Computed values

1. lanthanum yttrium oxide (LaY$_3$O$_6$) (space group Ia$\bar{3}$): DFT (PBEsol) net magnetic moment μ 0.00 μB per atom
2. LiGe$_3$AsTe$_5$ (space group R3m): HSE06+D3 net magnetic moment μ 0.00 μB per atom
3. gadolinium thulium molybdenum oxide (Gd$_7$TmMo$_{12}$O$_{48}$) (space group Cm): DFT (r2SCAN) (remark: 4f moments left out; the magnetic order is undecided) net magnetic moment μ 0.10 μB per atom
4. calcite-type AlBO$_3$: r2SCAN+rVV10 net magnetic moment μ 0.00 μB per atom
5. Ca6BiO8 (space group Fm-3m): DFT (r2SCAN) (remark: the magnetic order is undecided) net magnetic moment μ 0.03 μB per atom
6. Bi$_3$Ge$_6$MoO$_{18}$ (space group P3): DFT (r2SCAN) (remark: the magnetic order is undecided) net magnetic moment μ 0.11 μB per atom
7. ErSbO4 (space group P-1): DFT (r2SCAN) (remark: 4f moments left out) net magnetic moment μ 0.00 μB per atom
8. fresnoite-type Rb$_2$V$_3$O$_8$: DFT (r2SCAN) (remark: the magnetic order is undecided) net magnetic moment μ 0.08 μB per atom
9. sodium indium antimonide (NaInSb) (space group P$\bar{3}$m1): DFT (r2SCAN) net magnetic moment μ 0.00 μB per atom
10. Nd(HCO$_2$)$_3$ (space group R3m): r2SCAN+rVV10 (remark: 4f moments left out) net magnetic moment μ 0.00 μB per atom
11. Co3Pd5 (space group Cmmm): DFT (r2SCAN) net magnetic moment μ 0.96 μB per atom
12. YWC2 (space group Pnma): DFT (PBEsol) net magnetic moment μ 0.00 μB per atom